perovskite cell of 8 BaTiO3 units with co-substitution of 1 Ba by Nd and 1 Ti by Al, one quasi-random cell, stress-free by GGA-PBEsol (remark: not checked against measurements) → energy relative to 0.875 perovskite BaTiO3 + 0.125 perovskite NdAlO3 104.8 meV per formula unit